{"formula": "Ca₂Pd₄SnSi₃", "sg": "P-4m2", "case": "As replacing Sn, on 1 of 4 sublattice sites", "xc": "r²SCAN+rVV10", "density of states within about 0.4 eV of the Fermi energy [states/eV per atom]": 0.447}
{"formula": "TiPt₄Se₁₀", "sg": "P-3m1", "case": "Al replacing Pt (site 1 of 2), on 1 of 12 sublattice sites", "xc": "HISS", "density of states within about 0.4 eV of the Fermi energy [states/eV per atom]": 0.107}
{"formula": "Rh₂PtAl", "sg": "I-4m2", "xc": "r²SCAN+rVV10", "density of states within about 0.4 eV of the Fermi energy [states/eV per atom]": 0.958}
{"formula": "Nb₂PtSi₂", "sg": "C2/m", "xc": "PBEsol", "remark": "doubtful: the average over energy may be far from the value at the Fermi level itself, and can even change the other way", "density of states within about 0.4 eV of the Fermi energy [states/eV per atom]": 0.418}
{"formula": "YCu₂Ga₂", "sg": "I4/mmm", "xc": "PBEsol", "density of states within about 0.4 eV of the Fermi energy [states/eV per atom]": 0.481}
{"formula": "Ga₅AlN₃As₃", "sg": "P31m", "xc": "HSE06", "density of states within about 0.4 eV of the Fermi energy [states/eV per atom]": 0.074}
{"formula": "Y₂MnPt₃Al₄", "sg": "P-4m2", "case": "neutral Al vacancy (site 2 of 3), 30-atom simulation cell", "xc": "HSE06", "density of states within about 0.4 eV of the Fermi energy [states/eV per atom]": 0.458, "spin polarization near the Fermi level [%]": -1.76, "M_tot per cell [μB]": 11.01, "highest spin magnetic moment among all atomic sites [μB]": 4.173}
{"formula": "C11b Cr₂Al", "sg": "I4/mmm", "case": "Zr replacing Cr, on 1 of 18 sublattice sites", "xc": "r2SCAN", "density of states within about 0.4 eV of the Fermi energy [states/eV per atom]": 0.732}
{"formula": "MgZrRhCu", "sg": "F-43m", "case": "neutral Cu on the Mg site, 32-atom simulation cell", "xc": "SOGGA", "density of states within about 0.4 eV of the Fermi energy [states/eV per atom]": 0.734}
{"formula": "Pd₉Au₂Zn", "sg": "P4/mmm", "case": "Cu replacing Pd (site 1 of 4), on 1 of 18 sublattice sites", "xc": "HSE06", "density of states within about 0.4 eV of the Fermi energy [states/eV per atom]": 0.662}
{"formula": "nickel(II) aluminate", "sg": "I4₁/amd", "case": "Sc replacing Ni, on 1 of 4 sublattice sites", "xc": "r2SCAN", "density of states within about 0.4 eV of the Fermi energy [states/eV per atom]": 0.160, "spin polarization near the Fermi level [%]": -100, "M_tot per cell [μB]": 5, "highest spin magnetic moment among all atomic sites [μB]": 1.507}
{"formula": "Nb₂Pt₂SeS₃Te₄", "case": "nanosheet", "xc": "WC", "density of states within about 0.4 eV of the Fermi energy [states/eV per atom]": 0.508}
{"formula": "HfNbIn", "sg": "I4mm", "case": "neutral Nb on the In site, 27-atom simulation cell", "xc": "PBEsol", "density of states within about 0.4 eV of the Fermi energy [states/eV per atom]": 0.920}
{"formula": "RuCo₂CuAl₄", "sg": "P4/mmm", "case": "Ga replacing Co (site 1 of 2), on 1 of 8 sublattice sites", "xc": "PBEsol", "density of states within about 0.4 eV of the Fermi energy [states/eV per atom]": 0.388}
{"formula": "CaPt₃Si", "sg": "I4mm", "case": "neutral O interstitial, 25-atom simulation cell", "xc": "HSE06", "density of states within about 0.4 eV of the Fermi energy [states/eV per atom]": 0.196}
{"formula": "La3Co3Sb", "sg": "P63/m", "xc": "HSE06", "density of states within about 0.4 eV of the Fermi energy [states/eV per atom]": 0.432, "spin polarization near the Fermi level [%]": -21.07, "highest spin magnetic moment among all atomic sites [μB]": 1.852}
{"formula": "Na₁₆Ba₆N", "sg": "Im-3m", "case": "neutral interstitial Ba, 46-atom simulation cell", "xc": "HSE06", "density of states within about 0.4 eV of the Fermi energy [states/eV per atom]": 0.669}
{"formula": "Mo2GaC MAX phase", "sg": "P63/mmc", "case": "Ag substituting for Mo, 25% Ag", "xc": "PBEsol", "density of states within about 0.4 eV of the Fermi energy [states/eV per atom]": 0.567}
{"formula": "TiFeSi", "sg": "P-62m", "case": "Ge replacing Si (next to 3 Fe and 6 Ti), on 1 of 9 sublattice sites", "xc": "r2SCAN", "remark": "doubtful: the average over energy may be far from the value at the Fermi level itself, and can even change the other way", "density of states within about 0.4 eV of the Fermi energy [states/eV per atom]": 0.597, "spin polarization near the Fermi level [%]": 13.83}
{"formula": "Cr3C2", "sg": "Cmcm", "case": "Si substituting for C (6-fold site), 1 in 12", "xc": "PBEsol", "density of states within about 0.4 eV of the Fermi energy [states/eV per atom]": 0.805}
{"formula": "Zr₆FeSi₂", "sg": "P31m", "case": "Pb replacing Si, on 1 of 6 sublattice sites", "xc": "HSE06", "remark": "doubtful: the cells may differ in a second way, such as a distortion that only some of them made, so their differences needn't come from the stated change", "density of states within about 0.4 eV of the Fermi energy [states/eV per atom]": 0.627}
{"formula": "BaPbTa2O6", "sg": "P4/mmm", "xc": "LAK", "density of states within about 0.4 eV of the Fermi energy [states/eV per atom]": 0.355}
{"formula": "La₁₀Ge₃As₃", "sg": "P-62m", "case": "Pb replacing Ge, on 1 of 6 sublattice sites", "xc": "rev-vdW-DF2", "density of states within about 0.4 eV of the Fermi energy [states/eV per atom]": 0.945}
{"formula": "Hf₃AlN", "sg": "Cmcm", "xc": "r²SCAN+D3(BJ)-ATM", "density of states within about 0.4 eV of the Fermi energy [states/eV per atom]": 0.461}